Calculations on Ta3Ni4Cu (Pmmm, no. 47) with MACE-MPA-0 (machine-learned potential) yield a G_VRH of 59.53 GPa, a VRH Young's modulus of 161.7 GPa, a Voigt-Reuss-Hill Poisson ratio ν_VRH of 0.358, a longitudinal sound speed in the polycrystalline material of 4.573 km/s, an isotropic aggregate VS of 2.152 km/s and a θD^el of 302.2 K. Calculations on Nb6NiAg (Pm-3, no. 200) with SevenNet-l3i5 (machine-learned potential) yield a G_VRH of 47.85 GPa, a VRH Young's modulus of 132.1 GPa, a stiffness matrix element C11 of 286.0 GPa, a stiffness matrix element C12 of 131.9 GPa, a stiffness matrix element C44 of 34.43 GPa and a Voigt-Reuss-Hill Poisson ratio ν_VRH of 0.380. Calculations on Hf5C4O (R-3m, no. 166) (at the lattice parameters of Ti5C4O) with MACE-MPA-0 (machine-learned potential) yield a G_VRH of 262.5 GPa, a VRH Young's modulus of 677.4 GPa, a stiffness matrix element C11 of 889.2 GPa, a stiffness matrix element C12 of 361.7 GPa, a stiffness matrix element C13 of 395.8 GPa and a stiffness matrix element C33 of 765.6 GPa. With PET-OMat-S (machine-learned potential), we obtain for Ag4Sn (R-3m, no. 166) a G_VRH of 13.11 GPa, a VRH Young's modulus of 37.11 GPa, a stiffness matrix element C11 of 94.23 GPa, a stiffness matrix element C12 of 75.63 GPa, a stiffness matrix element C13 of 48.10 GPa and a stiffness matrix element C33 of 128.5 GPa. Calculations on ZrCu2Si (P6_3/mmc, no. 194) with MACE-MPA-0 (machine-learned potential) yield a G_VRH of 62.33 GPa, a VRH Young's modulus of 165.1 GPa, a stiffness matrix element C11 of 241.2 GPa, a stiffness matrix element C12 of 145.9 GPa, a stiffness matrix element C13 of 99.04 GPa and a stiffness matrix element C33 of 245.7 GPa. With PET-MAD-S 1.6+D3(BJ) (machine-learned potential), we obtain for Hg2Zn2S3Se (R3m) a G_VRH of 19.40 GPa, a VRH Young's modulus of 52.75 GPa, a stiffness matrix element C11 of 89.02 GPa, a stiffness matrix element C12 of 46.68 GPa, a stiffness matrix element C13 of 45.13 GPa and a stiffness matrix element C33 of 114.4 GPa. Calculations on CdZnSSe (P6_3mc, no. 186) with DFT-PBEsol yield a G_VRH of 21.77 GPa, a VRH Young's modulus of 58.55 GPa, a stiffness matrix element C11 of 92.69 GPa, a stiffness matrix element C12 of 50.68 GPa and a stiffness matrix element C13 of 42.29 GPa. With PET-OMat-S (machine-learned potential), we obtain for Ba6NiAg (P-31c) a G_VRH of 6.27 GPa, a VRH Young's modulus of 15.81 GPa, a stiffness matrix element C11 of 21.88 GPa, a stiffness matrix element C12 of 7.38 GPa, a stiffness matrix element C13 of 5.54 GPa and a stiffness matrix element C33 of 19.03 GPa.